{"formula": "second transition state in the aqueous cleavage of the Zn-O bond of Zn(OH)(H2O)2-OSn(OH)3 (a cluster model of an oxide of In, Ga, Zn or Sn, such as IGZO or ITO) by H3PO4", "case": "3 further explicit waters, etchant at 1 mol/L, a path on which the metal first binds the new group; at this point: Zn-O breaks", "xc": "ωB97M-V/SMD//B3LYP-D4", "intrinsic atomic orbital partial charge on the central zinc atom [e]": 1.58, "net atomic charge of the leaving O from IAO population analysis [e]": -0.94}
{"formula": "second transition state in the aqueous cleavage of the Zn-O bond of Zn(OH)(H2O)2-OZn(OH)(H2O)2 (a cluster model of an oxide of In, Ga, Zn or Sn, such as IGZO or ITO) by Cl⁻", "case": "3 further explicit waters, etchant at 1 mol/L, a path on which the metal first binds the new group; at this point: Zn-O breaks and H transfer", "xc": "ωB97M-V/SMD//B3LYP-D4", "intrinsic atomic orbital partial charge on the central zinc atom [e]": 1.50, "net atomic charge of the leaving O from IAO population analysis [e]": -1.09}
{"formula": "third transition state in the aqueous cleavage of the Zn-O bond of Zn(OH)(H2O)2-OIn(OH)2(H2O) (a cluster model of an oxide of In, Ga, Zn or Sn, such as IGZO or ITO) by HF2⁻", "case": "3 further explicit waters, etchant at 1 mol/L, a path on which the metal first binds the new group; at this point: Zn-O breaks", "xc": "ωB97M-V/SMD//B3LYP-D4", "intrinsic atomic orbital partial charge on the central zinc atom [e]": 1.59, "net atomic charge of the leaving O from IAO population analysis [e]": -0.94}